Computed values

We ran r2SCAN+rVV10 on rhombohedral PdPbF$_{6}$ in No. 148 and found that its calculated E$_{g}$^dir is 2.255 eV.

We ran HISS on trigonal B$_{6}$P$_{2}$AsSb$_{3}$ in No. 156 (-2.4% (10-10) biaxial strain) and found that its calculated E$_{g}$^dir is 1.328 eV, its energy relative to the unstrained structure is 20.59 meV atom⁻¹ and its average in-plane stress (σ$_{xx}$ + σ$_{yy}$)/2 (tensile > 0) is -9.863 GPa.

When orthorhombic ordered In$_{0.2}$Ga$_{0.8}$As in No. 44 is calculated with HLE16, the calculated E$_{g}$^dir is 0.439 eV. In experiments on In0.2Ga0.8As (alloy, F-43m), the band gap is 1.13 eV (film, 300 K, direct; epitaxial single crystal on (100) GaAs, n = 1e17-1e18 cm-3, electroreflectance).

When LiBiOSe in P4/nmm is calculated with MS1, the calculated E$_{g}$^dir is 1.643 eV.

When KLi2As in R-3m is calculated with HSE06, the calculated E$_{g}$^dir is 1.080 eV and the m$_{h}$* (harmonic average over directions) is 0.385 m₀.

We ran HISS on trigonal TiPt$_{2}$S$_{5}$Se in No. 156 and found that its calculated E$_{g}$^dir is 1.271 eV.

We ran HSE06 on tetragonal ZnInGaSe$_{4}$ in No. 82 and found that its calculated E$_{g}$^dir is 1.969 eV.

We ran MS2 on orthorhombic K$_{2}$LiI$_{2}$Br in No. 71 and found that its calculated E$_{g}$^dir is 4.731 eV.